Calculated properties

crystal	space group	system	theory	remark	result
Ga$_8$Sr$_4$Ge$_{15}$	R3, #146	(10$\bar{1}$4) surface plane	r2SCAN+rVV10	perhaps lowered by a distortion	surface formation energy 0.95 J/m²
RhPaGe	Pnma, #62	-	DFT (r2SCAN)	-	rms Fermi velocity 1.83 10⁵ m/s
LuNiC2	Amm2	(211) surface, no spin	DFT (r2SCAN)	-	surface formation energy 1.86 J/m²
Sc3AlO	Pm-3m	(100) surface	DFT (r2SCAN)	-	surface formation energy 1.31 J/m²